Computed values

- VMnFeGa (F-43m): DFT-r2SCAN shear modulus 39 GPa, Young's modulus 105 GPa
- NaRuSiO5 (C2/c): DFT-r2SCAN shear modulus 67 GPa, Young's modulus 168 GPa
- Ba2V2Se5 (Cmcm, #63): DFT-r2SCAN (remark: the magnetic order is undecided) magnetic moment 0.44 μB/atom
- BiP2O6F (P21/c, #14): r2SCAN+rVV10 density 4.72 g/cm³, energy above competing phases 95 meV/atom, cohesive energy 4.94 eV/atom
- Mg4NiMn3O8 (C222, #21): DFT-HSE06 theoretical band gap 3.47 eV
- Na3InSnVO6 (C2, #5), start: HSE06: DFT (HSE06) band gap of the HSE06 run from which G0W0 starts 1.15 eV
- Sr2YBiSe5 (Pnma, #62): r2SCAN+rVV10 magnetic moment 0.00 μB/atom
- BaCaSn2Sb4 (Cm, #8): DFT-r2SCAN magnetic moment 0.00 μB/atom